Calculated properties

At the PBE-D4 level, protonated Ge-containing BPO$_{4}$ with the ATS framework shows an E$_{b}$(NH$_{3}$) of 142 kJ mol⁻¹, an E$_{b}$(H$_{2}$O) of 72.2 kJ mol⁻¹, an E$_{b}$(PH$_{3}$) of 63.5 kJ mol⁻¹ and a PLD of 5.1 Å.